[r²SCAN] Mg₃Pt₁₂Ge (P4/mmm), Cu substitutional on Mg (site 1 of 2), substituted fraction x = 1/6: density of states within about 0.4 eV of the Fermi level = 0.673 states/eV per atom